Simulation summary

The (111) surface of SC16 GaAs (Pa-3) was studied in r2SCAN+rVV10, where its surface energy σ equals 0.83 J m-2. Experiment gives GaAs (F-43m) a surface energy of 0.76 J/m² ((110) face, fracture surface energy). Within r²SCAN, MgIrO4(110) surface (No. 13) is found to have a surface energy σ of 0.92 J m-2. The (102) surface of CuHg2AlS4 (I-4) was studied in r²SCAN, where its surface energy σ equals 0.44 J m-2. ZrSnO4 (Cmmm) was studied in r²SCAN, where its shear elastic modulus equals 98 GPa and its Young's modulus of elasticity equals 254 GPa. Within r²SCAN, Lu2CH2 (No. 164) is found to have a shear elastic modulus of 85 GPa and a Young's modulus of elasticity of 202 GPa. Within r2SCAN+U, Li2V2Si2O9 (No. 60) (remark: the magnetic order is undecided) is found to have a maximum local magnetic moment of 0.82 μB, a magnetisation μ_0M of 0.15 T and an energy change from FM to the most stable non-FM ordering of 0.0 meV per magnetic atom. Cu2GeTe2S (Cmc21) was studied in HSE06+D3, where its mean atomic volume equals 22.8 A^3/atom. Cu3GaTe4 (I-42m) was studied in r2SCAN+rVV10, where its bulk modulus K equals 62 GPa. ReGe53 (No. 216) was studied in r²SCAN, where its formation enthalpy equals 0.06 eV atom⁻¹. alpha-NaFeO2-type SrHfN2 was studied in r²SCAN (remark: no self-trapped carrier was found), where its stabilisation energy of the self-trapped hole relative to the delocalised hole equals 0.00 eV. BaCa2Ti2O7(001) surface (No. 139) (another cut) was studied in r²SCAN, where its surface energy σ equals 1.01 J m-2. Ti19O30 (No. 1) was studied in r²SCAN (remark: the magnetic order is undecided), where its maximum local magnetic moment equals 0.26 μB, its magnetisation μ_0M equals 0.02 T, its unsigned degree of spin polarisation at E_F equals 9 % and its energy change from FM to the most stable non-FM ordering equals -2 meV per magnetic atom. MgRhSn4 (I4/mcm) was studied in r2SCAN+rVV10, where its shear elastic modulus equals 26 GPa and its Young's modulus of elasticity equals 69 GPa. ScCu2 (I4/mmm) was studied in GGA-PBEsol, where its mean atomic volume equals 14.5 A^3/atom. Within r²SCAN, Gd8Lu7IrO24 (P-1) is found to have a mean atomic volume of 13.5 A^3/atom. Ta4GaC3 (P63/mmc) was studied in r²SCAN, where its Wulff shape elongation equals 1.09, its flatness of the crystal's equilibrium form equals 1, its percentage area of the main crystallographic form in the equilibrium habit equals 38 %, its Wulff-shape surface energy Σγ_hkl A_hkl/ΣA_hkl equals 2.44 J m-2, its E_f of a 5 nm nanoparticle equals -0.413 eV atom⁻¹ and its equilibrium crystal shape (ECS) sphericity Ψ equals 0.94. Within r²SCAN, TaPd6Cu5 (No. 47) is found to have a mean atomic volume of 13.6 A^3/atom. Within r²SCAN, Ca2AlVO5 (No. 46) is found to have a crystallographic density D_x of 3.69 g/cc, a decomposition energy (negative if stable) of -11 meV atom⁻¹ and an E_coh of 6.09 eV atom⁻¹. Within r²SCAN, PbSn7(310) surface (No. 215) is found to have a surface energy σ of 0.65 J m-2. Mn7As10O18Cl8 (P-1) was studied in r2SCAN+U+rVV10, where its interlayer sliding barrier equals 5.92 meV Å⁻². Within r²SCAN, Fe3Ni12Ge (No. 229) is found to have a computed band gap of 0.00 eV. CaCu2Ga3 (No. 191) was studied in r²SCAN, where its formation enthalpy equals -0.34 eV atom⁻¹. Sr2Mg12Pd7 (No. 174) was studied in r2SCAN+rVV10, where its bulk modulus K equals 63 GPa. Within r²SCAN, the (001) surface of Cu8InGa7O16 (P1) (remark: may be polar) is found to have a surface energy σ of 0.83 J m-2. Within r²SCAN, AgAu4Sn (No. 12) is found to have a formation enthalpy of -0.03 eV atom⁻¹. Within r²SCAN, full-Heusler ScCo2Ga is found to have a shear elastic modulus of 78 GPa and a Young's modulus of elasticity of 189 GPa. ordered Cd0.5Zn0.5Te0.75Se0.25 (No. 5) was studied in r²SCAN, where its formation enthalpy equals -0.61 eV atom⁻¹. Hf(CN2)2 (Pbcn) was studied in r²SCAN, where its splitting between the lowest and next conduction bands at the conduction band minimum equals 0.45 eV, its smallest separation ΔE_min to the next band for near-edge hole states equals 0.05 eV, its hole effective mass in the lightest direction equals 0.67 m_0, its hole effective mass in the heaviest direction equals 6.85 m_0, its energy separation between the VBM and the opposite-spin valence band edge equals 0.00 eV and its splitting between the top two valence bands at the VBM equals 0.30 eV. Within GGA-PBEsol, KCu4Sb2 (No. 166) is found to have a net spin moment of 0.00 μB per atom. CoNbO4(001) surface (No. 12) was studied in r²SCAN, where its H2O adsorption energy (ΔE_ads) at a cationic metal or metalloid center equals -1.15 eV, its NH3 adsorption energy (ΔE_ads) at a cationic metal or metalloid center equals -1.54 eV and its H2O adsorption energy minus NH3 adsorption energy on a metal/metalloid cation equals 0.39 eV. Within HSE, Ba2ZnTeO6 (No. 225) is found to have a computed min. direct gap of 2.62 eV. KLuGe2O6 (No. 15) was studied in HSE, where its computed min. direct gap equals 5.42 eV.